First-principles data

Q: What does GGA-PBEsol give for CdHg$_3$SeTe$_4$Zn (space group Cm, no. 8)?
A: The ΔH$_{mix}$ relative to Hg$_3$Zn$_2$SeTe$_4$ (Cm) and Hg$_3$Cd$_2$SeTe$_4$ (Cm) is -1.825 meV/atom.